PET-MAD-S 1.6 (machine-learned potential) run on CaMg5Bi4 (P-3m1) finished: bulk modulus = 38 GPa
DFT (PBEsol) run on V4WFe (Cmmm) finished: bulk modulus = 238 GPa
PET-OMAD-S (machine-learned potential) run on Sr3NBi (Pm-3m) finished: bulk modulus = 49 GPa
r2SCAN+D3(BJ) run on TiAs2O6Br2 (P-3) finished: bulk modulus = 58 GPa
DFT (PBEsol) run on BaSr3CaO5 (Cm) finished: bulk modulus = 91 GPa
N12 run on Ba3Se2Te (P-3m1) finished: bulk modulus = 34 GPa
DFT (PBEsol) run on Cs3KRb2Au3Cl3 (Cm) finished: bulk modulus = 13 GPa
PET-OMAD-S (machine-learned potential) run on HfPtSi (Pnma) finished: bulk modulus = 187 GPa
DFT (PBEsol) run on KIrS2 (R3m) finished: bulk modulus = 77 GPa
PET-MAD-S 1.6 (machine-learned potential) run on NaScS2 (R3m) finished: bulk modulus = 53 GPa
DFT (PBEsol) run on MgIn2TiO6 (R3) finished: bulk modulus = 156 GPa
DFT (PBEsol) run on BaAu2Cu3 (P6/mmm) finished: bulk modulus = 95 GPa
HSE06 hybrid DFT run on HfIrCu (Cmcm) finished: bulk modulus = 188 GPa
PET-MAD-S 1.6 (machine-learned potential) run on Zr6PdIn (Pm-3) finished: bulk modulus = 99 GPa
MACE-MPA-0 (machine-learned potential) run on Sr2Nb2O7 (C2/m) finished: bulk modulus = 67 GPa
SG4 run on CsKS (P42/mmc) finished: bulk modulus = 16 GPa
DFT (PBEsol) run on Zr3Cu2 (I4/mmm) finished: bulk modulus = 117 GPa
SevenNet-0+D3(BJ) (machine-learned potential) run on HgHfI6 (R-3) finished: bulk modulus = 23 GPa
DFT (PBEsol) run on YCoGa2 (Cmcm) finished: bulk modulus = 102 GPa
r2SCAN meta-GGA run on BaCaSe2 (P4/mmm) finished: bulk modulus = 44 GPa
DFT (PBEsol) run on Cd4HgSe5 (R3m) finished: bulk modulus = 52 GPa
DFT (PBEsol) run on MgMoN2 (P63/mmc), at a pressure of 3 GPa finished: bulk modulus = 276 GPa
rVV10 run on LiSbS (P21/m) finished: bulk modulus = 30 GPa
HSE06 hybrid DFT run on LaPt2Al (R-3m) finished: bulk modulus = 108 GPa